1. formation of [Ge(C$_2$H$_3$NO$_2$)(OH)$_4$]²⁻ and 2 H$_2$O from [Ge(OH)$_6$]²⁻ and C$_2$H$_5$NO$_2$ in aqueous solution, ligand, in any protonation state: acetohydroxamate: ωB97M-V/SMD//B3LYP-D4 with 12 explicit outer waters (remark: not checked against measurements, and ωB97M-V/SMD's mean absolute error on binding constants is 2.5 log units) log_10 K (25 °C) 7.0, standard Gibbs free energy of reaction at 25 °C -39.7 kJ/mol
2. reaction of [B(OH)$_4$]⁻ with C$_6$H$_8$O$_7$ in water to give [B(C$_6$H$_5$O$_7$)(OH)]⁻ and 3 H$_2$O, ligand, in any protonation state: citrate: ωB97M-V/C-PCM//B3LYP-D4 with no outer waters (remark: not checked against measurements, and ωB97M-V/SMD's mean absolute error on binding constants is 9.3 log units) log_10 K (25 °C) 18.5
3. reaction of [WO$_2$(C$_2$HO$_4$)(C$_2$O$_4$)(H$_2$O)]⁻ with C$_2$H$_2$O$_4$ in water to give [WO(C$_2$HO$_4$)(C$_2$O$_4$)$_2$(H$_2$O)]⁻ and H$_2$O, ligand, in any protonation state: oxalate: ωB97M-V/SMD//B3LYP-D4 with 12 explicit outer waters (remark: not checked against measurements, and ωB97M-V/SMD's mean absolute error on binding constants is 2.5 log units; a species may have a lower form) log_10 K (25 °C) -0.1, standard Gibbs free energy of reaction at 25 °C 0.5 kJ/mol
4. complex formation equilibrium C$_6$H$_6$O + [TiO(H$_2$O)$_5$]²⁺ ⇌ [Ti(C$_6$H$_5$O)(OH)(H$_2$O)$_4$]²⁺ + H$_2$O in aqueous medium, ligand, in any protonation state: phenolate: r²SCAN-D4/SMD//B3LYP-D4 with 12 explicit outer waters (remark: not checked against measurements, and ωB97M-V/SMD's mean absolute error on binding constants is 2.5 log units) log_10 K (25 °C) 5.0